| Formula | Space group | Case | Theory | Volume [A^3/atom] |
|---|---|---|---|---|
| MgZn3O4 | Cm | - | PBE | 12 |
| OsFeSb3As | Pm | -1.5% uniaxial strain along [010] | PBE | 20 |
| orthorhombic ordered Si₀.₅Ge₀.₅ | Pmma | -0.8% uniaxial strain along [001] | GFN1-xTB (tight binding) | 23 |
| trigonal ordered W₀.₅Mo₀.₅Se₂ | P3̄m1 | +4.5% biaxial strain in the (0001) plane | GFN1-xTB (tight binding) | 21 |